First-principles data

non-crystalline HfO2 carrying OH at 6.7 nm⁻², recoil ejection of Hf from the surface, kick along the outward normal to the Hf atom, which has 7 Hf-O bonds to the surface and lies 4.27 Å below the highest atom, 1.19 nm² cell at 0 K / r2SCAN meta-GGA (remark: a learned potential made the glass) / mean length of its Hf–O bonds with the surface prior to the kick: 2.16 angstrom / QTAIM charge of the kicked Hf atom prior to the kick: 2.63 e / mean Bader charge ⟨q_O⟩ of its bonding partners before the recoil: -1.32 e